Calculated properties

- wurtzite-stannite Cu2HgGeS4 (#31): HSE06 enthalpy of formation -0.41 eV per atom
- intermetallic Sr2ZnAl (#38): r²SCAN+rVV10 enthalpy of formation -0.19 eV per atom
- AlB2-type MnB2 (P6/mmm): r²SCAN enthalpy of formation -0.34 eV per atom; vs measured: formation enthalpy -94.1 kJ/mol (hexagonal, 298.15 K)
- chalcopyrite silver aluminum telluride: HSE06+D3 enthalpy of formation -0.39 eV per atom
- NaI3O8 (#81): r²SCAN enthalpy of formation -0.54 eV per atom
- KCu2NbS4 (Ama2): r²SCAN enthalpy of formation -1.00 eV per atom
- TlPb4Se5 (I4/mmm): r²SCAN enthalpy of formation -0.60 eV per atom
- strontium cadmium oxide (Sr3CdO4) (#221): r²SCAN enthalpy of formation -2.51 eV per atom
- gallium chromium oxide (GaCrO3) (#12): r²SCAN enthalpy of formation -2.25 eV per atom
- KCdGeAs2 (#2): r²SCAN+rVV10 enthalpy of formation -0.39 eV per atom
- CdGeO3 ilmenite (R-3): HSE06+D3 enthalpy of formation -1.55 eV per atom
- bismuth aluminum sulfide (BiAl2S4) (#126): HSE06+D3 enthalpy of formation -0.99 eV per atom
- Co2ZnGe (Fm-3m): r²SCAN enthalpy of formation -0.03 eV per atom
- Ag2CuSbSe4 (#121): r²SCAN+rVV10 enthalpy of formation -0.13 eV per atom
- Fe2AsP (#26): r²SCAN enthalpy of formation -0.23 eV per atom
- bismuth antimonide (Bi3Sb) (#160): r²SCAN+rVV10 enthalpy of formation 0.00 eV per atom